First-principles data

compound & space group & case & method & remark & result \\
\hline
BiBa₂Br & R-3m & using the Ba₂BiI cell parameters & HSE & - & mean NN distance 3.562 angstrom; avg. NN distance at the Br site (6 neighbors) 3.744 angstrom \\
CoFeSi & P3m1 & +2% equibiaxial strain in (11-20), other strain components zero & GGA-PBEsol & - & mean NN distance 2.381 angstrom; minimum first-shell distance around Co 2.357 angstrom; longest center-to-vertex distance in the Co coordination polyhedron 2.910 angstrom \\
CaRuN3 & Cmcm & on the lattice of CaFeN3 & r²SCAN & - & mean NN distance 1.692 angstrom; avg. NN distance at the Ru site (4 neighbors) 1.883 angstrom \\
CrGaB2O6 & R-3 & +2.25% uniaxial strain along [0001], other dimensions held & GGA-PBEsol & - & mean NN distance 1.509 angstrom; minimum first-shell distance around Cr 2.003 angstrom; longest center-to-vertex distance in the Cr coordination polyhedron 2.003 angstrom \\
Pt₃Co₃Fe & Cm & using the FeCo₃Ni₃ cell parameters & GGA-PBEsol & - & mean NN distance 2.366 angstrom; avg. NN distance at the Pt site (12 neighbors) 2.492 angstrom \\
Mo4NiGaS8 & F-43m & on the lattice of Cr4NiGaS8 & GGA-PBEsol & - & mean NN distance 2.200 angstrom; avg. NN distance at the Mo site (6 neighbors) 2.431 angstrom \\
Sn₂NbTiAs₂ & P4mm & +4.5% equibiaxial strain in (001), other strain components zero & r²SCAN & - & mean NN distance 2.735 angstrom; minimum first-shell distance around Nb 2.717 angstrom; longest center-to-vertex distance in the Nb coordination polyhedron 3.029 angstrom \\
AgSbGa₂S₅ & - & 2D form, -1% in-plane biaxial strain & r²SCAN & - & mean NN distance 2.385 angstrom; distance between the outermost atomic planes 12.80 angstrom; minimum first-shell distance around Sb 2.699 angstrom; longest center-to-vertex distance in the Sb coordination polyhedron 2.815 angstrom \\
Pb₂Rh₃Ba & P6/mmm & using the BaRh₃Sn₂ cell parameters & r²SCAN & - & mean NN distance 2.790 angstrom; avg. NN distance at the Pb site (6 neighbors) 2.647 angstrom \\
SrLaCu2Ge12 & I4/mmm & +1% biaxial strain in the (100) plane, other dimensions held & r²SCAN & - & mean NN distance 2.608 angstrom; minimum first-shell distance around Cu 2.592 angstrom; longest center-to-vertex distance in the Cu coordination polyhedron 2.970 angstrom \\
ZnHg₂Pb₂Te₅ & I-4m2 & using the Cd₂Hg₂ZnTe₅ cell parameters & GGA-PBEsol & - & mean NN distance 2.720 angstrom; avg. NN distance at the Pb site (4 neighbors) 2.975 angstrom \\
AgGa2PSe2 & I-4m2 & +1% biaxial strain in the (001) plane, other dimensions held & HSE & - & mean NN distance 2.456 angstrom; minimum first-shell distance around P 2.389 angstrom; longest center-to-vertex distance in the P coordination polyhedron 2.389 angstrom \\
A15 IrCr₃ & - & (001) in-plane biaxial strain of +3% & r²SCAN & doubtful & mean NN distance 2.338 angstrom; lattice strain perpendicular to the (001) planes -2.349 % \\
CoNi2Al8 & P-1 & on the lattice of CoNi2Sn8 & r²SCAN & - & mean NN distance 2.428 angstrom; mean distance between the Al site and its first-shell neighbors 2.536 angstrom \\
RuVTi₂N₄ & P-6m2 & using the Ti₂ZrRuN₄ cell parameters & r²SCAN & - & mean NN distance 2.127 angstrom; avg. NN distance at the V site (6 neighbors) 2.149 angstrom \\
NiIr₈ & I4/mmm & +2% equibiaxial strain in (110), other strain components zero & r²SCAN & - & mean NN distance 2.718 angstrom; minimum first-shell distance around Ir 2.715 angstrom; longest center-to-vertex distance in the Ir coordination polyhedron 2.773 angstrom \\
Y₃O₄At & P4/mmm & using the La₃O₄At cell parameters & HSE & - & mean NN distance 2.484 angstrom; mean distance between the Y site and its first-shell neighbors 2.354 angstrom \\
Ga₄ZnMgO₈ & Amm2 & using the MgZnAl₄O₈ cell parameters & r²SCAN & - & mean NN distance 1.918 angstrom; avg. NN distance at the Ga site (6 neighbors) 1.945 angstrom \\
Cu₅Ta₃ & Cmmm & using the Ta₃Co₅ cell parameters & GGA-PBEsol & - & mean NN distance 2.525 angstrom; avg. NN distance at the Cu site (12 neighbors) 2.627 angstrom \\
strontium orthostannate & P4₂/ncm & +3.6% equibiaxial strain in (001), other strain components zero & r²SCAN & - & mean NN distance 2.199 angstrom; minimum first-shell distance around O 2.059 angstrom; longest center-to-vertex distance in the O coordination polyhedron 2.146 angstrom \\
PtHf₂Si₂ & C2/m & using the Hf₂NiSi₂ cell parameters & r²SCAN & - & mean NN distance 2.464 angstrom; avg. NN distance at the Pt site (4 neighbors) 2.384 angstrom \\
kotulskite (palladium monotelluride) & - & shear strain of +3.38% between the [1-100] and [0001] directions & r²SCAN & - & mean NN distance 2.775 angstrom; minimum first-shell distance around Te 2.771 angstrom; longest center-to-vertex distance in the Te coordination polyhedron 2.855 angstrom \\
Sn₄PbS₅ & R-3m & +2.4% strain along [0001], no Poisson relaxation & GGA-PBEsol & - & mean NN distance 2.901 angstrom; minimum first-shell distance around Sn 2.890 angstrom; longest center-to-vertex distance in the Sn coordination polyhedron 2.901 angstrom \\
molybdenum sesquisulfide & P2₁/m & +1.5% strain along [010], no Poisson relaxation & r²SCAN & - & mean NN distance 2.385 angstrom; minimum first-shell distance around S 2.322 angstrom; longest center-to-vertex distance in the S coordination polyhedron 2.699 angstrom \\